Simulation summary

DFT-r2SCAN gives Li<sub>3</sub>Ni<sub>3</sub>MnO<sub>8</sub> (C2/m, monoclinic) a volume of 8.9 Å³/atom.
DFT-PBE gives LaFe2Co3 (P6/mmm) a volume of 14.9 Å³/atom.